DFT results

At the transition-state theory on rev-vdW-DF2 on r2SCAN+rVV10 geometries level, one H2O molecule in normal-density amorphous SiO2 generated by bond switching (remark: not checked against measurements; the glass is a bond-switching model; uncertain by an order of magnitude or more; a real film may be far more permeable; in some cells a lower path may be missing) shows a log10 of the permeability in mol/(m s Pa) (dilute gas, 200 °C, median over 5 cells) of -18.7, a log10 of the permeability in mol/(m s Pa) (dilute gas, 400 °C, median over 5 cells) of -17.7 and a log10 of the permeability in mol/(m s Pa) (dilute gas, 900 °C, median over 5 cells) of -16.5.
At the LAK with a full core hole on r2SCAN geometries level, an O atom (of a hydroxyl; neighbours Ga at 1.88 Å (which has 4 O), Ga at 2.12 Å (5 O), In at 2.39 Å (6 O); H at 0.999 Å; 1.0 Å from the defect) at interstitial H (charge +1; as a hydroxyl; nearest metals Ga at 2.3 Å, Ga at 2.3 Å, Ga at 2.5 Å, Ga at 2.9 Å and In at 3.2 Å) in amorphous In-Ga oxide (In:Ga = 1:1) (1 eV broadening, energy scale calibrated to ZnO's measured peak) (remark: such values missed their lab check; a learned potential made the glass) shows an onset of the O K-edge absorption (where the cross-section reaches 0.25 Mb) of 533.91 eV, a centroid of the O K-edge absorption (over 528 to 548 eV) of 539.81 eV, a peak energy of the O K-edge absorption (1st of 3 peaks) of 535.5 eV, a peak energy of the O K-edge absorption (2nd of 3 peaks) of 538.0 eV and a peak energy of the O K-edge absorption (3rd of 3 peaks) of 540.1 eV.
According to DFT (r2SCAN), an O atom (bonded to 4 In; 2.66 Å from the defect) at an O vacancy holding two H (charge +2; as one H on metal and a hydroxyl; the missing O was bonded to 4 In; nearest metals In at 1.9 Å, In at 2.2 Å, In at 2.3 Å, In at 2.5 Å and In at 3.7 Å) in In2O3 (amorphous) (remark: not checked against measurements; a learned potential made the glass; without the cell's charged background, about 0.2 eV higher per unit of positive charge; with the core hole its sign may differ) has an initial-state O 1s binding-energy shift (relative to its element's mean in the defect-free film) of 0.69 eV and an initial-state O 1s binding-energy shift (relative to the same atom without the defect) of 0.39 eV.
According to r2SCAN+rVV10, the reaction Ru(tmm)(CO)3 → Ru(tmm)(CO)2* + CO* (Ru(tmm)(CO)3 = tricarbonyl(trimethylenemethane)ruthenium) at a full inhibitor layer of 1,3-dimethylimidazol-2-ylidene (bound by IMe → C5H7N2* + ½ H2; 3.4 per nm²) on bare Cu(111) slab (A = 1.48 nm² per cell) (remark: an unconfirmed saddle) has a Bader charge of the reacting Cu atom at the transition state of -0.04 e, a Bader charge of the reacting Ru atom at the transition state of 0.84 e and a Bader charge of the reacting C atom at the transition state of 1.14 e.
At the r2SCAN+rVV10 level, the band of the antisymmetric deformation of SiH3 bonded to Si (2 modes per cell) at the reacting site after the step Si2H6(g) → Si2H5* + H* (at neighbouring atoms of two dimers in one row (bare Ge and bare Ge)) on clean Ge(001)-2×1 (2.6 nm² cell) (remark: not checked against measurements; this method's intensities are noisy on Si and Ge, and weak ones by twofold or more; the product may have lower forms) shows an infrared intensity (per cell, field normal to the surface) of 50 km/mol.
At the rev-vdW-DF2 on r2SCAN+rVV10 geometries level, the reaction Si-N + NH3 → Si-NH2 + H-N of one molecule with one Si-N bond in hydrogenated amorphous silicon carbonitride (SiCN:H) with 39% H (modelled as Si36N22C28H54) (at one 1.77 Å bond picked for a low transition state, with the attacked Si bonded to 2 N and 2 C, and the leaving N to 1 H and 2 Si at angles of 116° and 118° to the bond) (remark: not checked against measurements; the glass is a bond-switching model) shows an energy of the molecule beside the bond before it reacts (relative to the free gas and the empty glass) of -0.45 eV.
According to r2SCAN+rVV10, a parallel bilayer of WSi2N4 in AbBcBbA BcCaCcB stacking (sites lettered from the bottom, anions in capitals, in an applied vertical field D/ε0, positive upward, atoms held fixed, steps are vacuum above minus below, without the applied field's own drop) (remark: not checked against measurements) has an electrostatic potential step at 2 V/nm of 3196.8 mV.
According to HSE06-D3(BJ) on r2SCAN+rVV10 geometries, one Br atom on free-standing monolayer 1H-WS2 with one S vacancy in the upper face (remark: barely checked against measurements) has a binding energy (at its deepest site, against the free atom, positive if bound) of 2.72 eV and an energy relative to ½ Br2 (at its deepest site) of -1.57 eV.
At the RPBE-D3//r2SCAN+rVV10 level, Ta(NMe2)5 adsorbed on bare rutile TiO2(110) (not dissociated, surface concentration 0.87E14 cm-2) (remark: not checked against measurements; the gap nearly closes, so it's sensitive to the cell and method; depends on the slab's thickness) shows an adsorption energy (negative if bound) of -1.21 eV.
According to PBE0-D3(BJ)/SMD//B3LYP-D4 with no outer waters, the aqueous conversion of [BiF2(H2O)5]⁺ (distorted pentagonal bipyramidal, singlet) to [BiF2(H2O)4]⁺ (octahedral, singlet) (reaction balanced with liquid water) (remark: not checked against measurements) has a standard Gibbs energy change at 25 °C of -0.8 kJ/mol.
At the B2GP-PLYP-D3(BJ)//ωB97X-D3(BJ) level, gaseous Fe(CO)3(PH3) (name: tricarbonyl(phosphine)iron) (remark: not checked against measurements; a ground state's spin is unsure; spin-contaminated) shows a vertical ionization energy of 7.32 eV, an adiabatic ionization energy of 6.55 eV and a vertical electron affinity of 0.43 eV.
At the r2SCAN+rVV10 level, La/Nb co-doped tetragonal ZrO2 (P42/nmc) with 6.25% La and 6.25% Nb on the cation sites (0 GPa, Zr28La2Nb2O64 quasirandom supercell, single configuration) (remark: not checked against measurements) shows a mean optical permittivity of 5.13.
According to r2SCAN+rVV10, Hf/1T-SnS2 monolayer with one upper-face S monovacancy (one Hf atom, no substrate) (remark: this method missed its lab check; a lower state that displaces an atom of the sheet isn't counted) has a binding energy (at its deepest site, against the free atom, positive if bound) of 9.45 eV, an energy relative to bulk Hf (at its deepest site) of -2.76 eV and an energy relative to an adatom on the pristine sheet (at its deepest site) of -2.85 eV.
At the HSE06-D3(BJ)//r2SCAN+rVV10 level, the reaction B2H6 → B2H5* + H* (opening one of the surface's Si-Si bonds) on Si(100)-(2×1), with one H on each dimer atom (1.18 nm² cell) (remark: r2SCAN+rVV10 missed its lab check on barriers; a lower path may exist) shows an activation barrier (from the adsorbed state) of 3.08 eV and a transition-state energy (relative to the separated reactants) of 2.82 eV.
At the DFT (PBEsol) level, Mo at the coincidence interface of Rh(111) with β-Si3N4(0001) (one solute atom per 1.56 nm², matched at 25:3 surface cells, rotated by 30°, Si3N4 strained by 2% and 2%) (remark: the same calculation in r2SCAN missed its lab check; an idealized interface, with no sites tried inside the Si3N4; includes a transfer of charge that parted faces wouldn't have) shows a Rice-Wang change in the work of separation per solute atom (negative if embrittling) (solute on the Si3N4 fracture surface) of 2.46 eV.
At the r2SCAN ΔSCF level, W on In's site next to interstitial F in InGaZnO4 (space group P2/m) (Ga and Zn ordered in rows, charge +2, on the In site with 6 O at 2.17 to 2.23 Å, atom: W with 6 O at 1.75 to 2.09 Å, part of the defect) (remark: such values missed their lab check, which had only other elements; less sure, as charge may have moved towards the hole) shows a core-level W 4f binding-energy shift (relative to W on Ga's site at charge +3) of -0.74 eV and a final-state (screening) part of the W 4f shift (relative to W on Ga's site at charge +3) of -0.05 eV.
According to r2SCAN-D4/SMD//B3LYP-D4, Si-Si bond oxidation by peracetic acid in water (Si cluster model Si(SiH3)2F-SiH3) (with 3 extra water molecules treated explicitly, 1 mol L⁻¹ etchant, oxidation via a multistep mechanism) (remark: this method missed its lab check) has a Gibbs energy barrier at 25 °C (largest rise from the reactants or any minimum reached first) of 38.3 kJ/mol and a log10 of the Eyring rate per bond in s⁻¹ (25 °C, 1 mol/L of etchant) of 6.1.
At the hybrid DFT (HSE06) level, a palladium-on-zirconium substitution in monoclinic ZrO2 (space group P21/c) (lowest formation energy configuration for each q) (remark: the supercell may bias an open shell's anisotropy; not checked against measurements) shows a lowest principal value of the elastic dipole (positive if it expands the crystal) (charge -1, Fermi level at the valence band top) of -2.5 eV, a middle principal value of the elastic dipole (positive if it expands the crystal) (charge -1, Fermi level at the valence band top) of 2.4 eV and a highest principal value of the elastic dipole (positive if it expands the crystal) (charge -1, Fermi level at the valence band top) of 6.7 eV.
At the r2SCAN-D4//ωB97X-D3(BJ) level, the gas-phase DEA reaction FeBr2(CO)4 + e⁻ → FeBr(CO)4⁻ + Br (remark: not checked against measurements; the double hybrid and the other functionals disagree) shows a thermochemical threshold energy at 0 K of -0.94 eV.
According to PBE0-D3(BJ)//ωB97X-D3(BJ), the gas-phase dissociation Ru(Me-amd)(CO) → Ru(Me-amd) + CO (Me-amd: N,N'-dimethylacetamidinato) (remark: not checked against measurements; a ground state's spin is unsure) has a bond dissociation energy at 0 K of 2.81 eV.
At the r2SCAN+rVV10 level, perovskite-type BaZrO3 (relaxed to zero stress, I4/mcm symmetry) (remark: not checked against measurements; its symmetry isn't settled) shows a mean bond length of Ba of 2.960 Å, a shortest bond of Ba of 2.899 Å, an effective coordination number of Ba of 11.9, a largest displacement of Ba from its ideal site of 0.00 Å, a mean bond length of Zr of 2.098 Å and a shortest bond of Zr of 2.098 Å.
According to r2SCAN+rVV10, the tetragonal polymorph of Hf0.5Zr0.5O2 (P42/nmc) with cerium replacing 3.12% of the host cations (0 GPa, Zr16Hf15CeO64 quasirandom supercell, single configuration) has an effective coordination number of O of 3.3 and a mean bond length of O of 2.152 Å.
At the ωB97M-V/SMD//B3LYP-D4 level, the aqueous oxidation of the Si-H bond of Si(SiH3)3-H (a cluster model of silicon) by H2O2 with H3O⁺ (3 more explicit waters, c(etchant) = 1 mol/L, etchant preassembled, oxidation in one step) (remark: this method missed its lab check; probably too high, as this functional overestimates saddles with a long O-O bond) shows a gas-phase electronic part of the Gibbs energy barrier at 25 °C of 27.6 kJ/mol, a continuum solvation part of the Gibbs energy barrier at 25 °C of 71.0 kJ/mol, a zero-point part of the Gibbs energy barrier at 25 °C of -6.3 kJ/mol, a thermal enthalpy part of the Gibbs energy barrier at 25 °C of 2.6 kJ/mol and an entropic (-TΔS) part of the Gibbs energy barrier at 25 °C of 46.5 kJ/mol.
According to transition-state theory on rev-vdW-DF2//r2SCAN+rVV10, the reaction O-H* + Ru(EtCp)2 → O-Ru(EtCp)* + EtCpH (Ru(EtCp)2 = bis(ethylcyclopentadienyl)ruthenium) at a full inhibitor layer of aniline (bound by aniline + OH* → C6H6N* + H2O; 4.2 per nm²) on amorphous HfO2 film surface with an areal OH density of 6.7/nm² (1.19 nm² slab cell, gas phase at 10 Pa) (remark: not checked against measurements; from a constrained structure, not a true saddle; one patch of a glass that a learned potential made; the final products' energy is unknown; with estimated vibrations) has a log10 of the net rate per site in s⁻¹, ignoring competing reactions (150 °C) of -58.3, a log10 of the net rate per site in s⁻¹, ignoring competing reactions (250 °C) of -47.5 and a log10 of the net rate per site in s⁻¹, ignoring competing reactions (350 °C) of -40.2.
According to CCSD(T)//ωB97X-D3(BJ), gaseous Au(PF3) (name: (trifluorophosphine)gold) (remark: not checked against measurements) has a vertical ionization energy of 7.50 eV, an adiabatic ionization energy of 7.22 eV, a vertical electron affinity of 1.10 eV, an adiabatic electron affinity of 2.17 eV and an anion vertical detachment energy of 2.91 eV.
At the HSE06 on r2SCAN geometries level, an O atom (bonded to 1 In and 3 Zn at 1.91 to 2.35 Å) in amorphous multicomponent oxide with In, Ga and Zn cations in a mole ratio of 5:1:3 (pristine structure from quench run 2) (remark: such values missed their lab check; a learned potential made the glass) shows a quadrupole coupling C_Q of ¹⁷O of -1.77 MHz.
At the dielectric-dependent range-separated hybrid r2SCAN level, O2_Se in free-standing monolayer 1T-SnSe2 shows a most stable charge with Fermi level in mid gap of 0.00 e, a highest stable charge of 2 e and a lowest stable charge of 0.00 e.
According to LAK + Boltzmann transport with a constant mean free path, Cu9 La1 Mg2 (space group P63/mmc) (after r2SCAN structural relaxation) (remark: the same calculation in r2SCAN missed its lab check) has an ordinary weak-field Hall coefficient at 295 K (negative if electron-like) (field along a) of 4.57 ×10⁻¹⁰ m³/C, an ordinary weak-field Hall coefficient at 295 K (negative if electron-like) (field along c) of -1.67 ×10⁻¹⁰ m³/C and an ordinary weak-field Hall coefficient at 295 K (negative if electron-like) (averaged over directions) of 2.49 ×10⁻¹⁰ m³/C.
At the ωB97M-V/SMD//B3LYP-D4 level, the first transition state in the aqueous cleavage of the Si-N bond of SiF2-NH in the ring SiF2NH(SiH2NH)2 (a cluster model of silicon nitride) by HF (3 further explicit waters, etchant at 1 mol/L, associative path; at this point: Si-F forms and H transfer) shows a Si-N Wiberg bond order (bond to the leaving group) of 0.77, an intrinsic atomic orbital charge on the central Si of 1.94 e, an intrinsic atomic orbital charge on the leaving N of -1.19 e and a Si-F Wiberg bond order (forming bond) of 0.09.
According to transition-state theory on HSE06-D3(BJ)//r2SCAN+rVV10, the reaction RuCpEt(CO)2 → Ru(C5H5)Et(CO)* + CO (RuCpEt(CO)2 = dicarbonyl(cyclopentadienyl)(ethyl)ruthenium) on OH-terminated a-WO3 (4.1 OH/nm²) as a model for tungsten native oxide (1.46 nm² slab cell, gas phase at 10 Pa) (remark: r2SCAN+rVV10 missed its lab check on sticking probabilities; its electronic state is in doubt; may be too low, as electrons probably enter the slab's coarsely sampled conduction band; one patch of a glass that a learned potential made; with estimated vibrations) has a log10 of the rate constant of the reaction from the adsorbed state in s⁻¹ (250 °C) of -8.6.
At the ωB97X-D3(BJ) level, the gas-phase abstraction Ni(tmeda)Cl2 + H → Ni(CH3N(CH3)CH2CHN(CH3)CH3)Cl2 + H2 (tmeda: tetramethylethylenediamine) (remark: spin-contaminated) shows a Hirshfeld charge on the Ni in the first product of 0.19 e.
At the hybrid DFT (HSE06) level, a vacancy of La next to interstitial H in hexagonal La2O3 (space group P-3m1) (in its lowest form at each charge) (remark: the pair may not be bound; not checked against measurements) shows a change in formation energy at a hydrostatic volume change of -1.5% (charge -4, Fermi level at the valence band top) of 185 meV, a change in formation energy at a hydrostatic volume change of +1.5% (charge -4, Fermi level at the valence band top) of -213 meV, a change in formation energy at -2% biaxial strain in the (001) plane (charge -4, Fermi level at the valence band top) of 258 meV, a change in formation energy at +2% biaxial strain in the (001) plane (charge -4, Fermi level at the valence band top) of -881 meV, a change in formation energy at -1% strain under uniaxial stress along [100] in the most favourable orientation (charge -4, Fermi level at the valence band top) of -117 meV and a change in formation energy at +1% strain under uniaxial stress along [100] in the most favourable orientation (charge -4, Fermi level at the valence band top) of -118 meV.